First-principles data

With r2SCAN, we obtain for AlSb (F-43m) with C on 3.12% of the Al sites (5.4×10²⁰ cm⁻³) (periodic array of neutral dopants, at the undoped r2SCAN+rVV10 lattice, site symmetry -43m) (remark: not checked against measurements) an average distance from C to its nearest neighbors of 2.354 Å, a displacement Δr of C relative to the host lattice site of 0.00 Å and a mean radius R1 of the replaced atom's first coordination shell in the dopant-free host of 2.667 Å.